Computed values

BaO₆PbSnZr (space group #99) was studied in SevenNet-0 (machine-learned potential), where its energy of formation equals -2.34 eV per atom. Within DFT-PBEsol, Ba₂BiNbO₆ (space group #123) is found to have an energy of formation of -2.41 eV per atom. Zr2N2S (space group P63/mmc) was studied in PET-OMAD-S (machine-learned potential), where its energy of formation equals -1.88 eV per atom. MoNbRu₆ (space group #123) was studied in rev-vdW-DF2, where its energy of formation equals -0.06 eV per atom. ordered AlSb₀.₅As₀.₅ (space group #156) was studied in PBE+D3(BJ), where its energy of formation equals -0.20 eV per atom. Within DFT-PBEsol, Al₂BInP₄ (space group #25) is found to have an energy of formation of -0.29 eV per atom. AuSc₂Sn (space group #216) was studied in DFT-PBEsol, where its energy of formation equals -0.26 eV per atom. Within DFT-PBE, Cl₄La₃O₄Y (space group #107) is found to have an energy of formation of -3.16 eV per atom. Within DFT-PBE, NW (space group #194) (remark: doubtful: it includes the strain energy of another functional's geometry) is found to have an energy of formation of -0.18 eV per atom. In experiments on NW (phase not stated), the formation enthalpy is -24 kJ/mol. Li3SbTe3S (space group R3m) was studied in SevenNet-l3i5 (machine-learned potential), where its energy of formation equals -0.63 eV per atom. Within PBE+U, FeIn₂MnO₆ (space group #14) is found to have an energy of formation of -1.87 eV per atom. MoO₉Se₂ (space group #164) was studied in BLYP, where its energy of formation equals -0.32 eV per atom.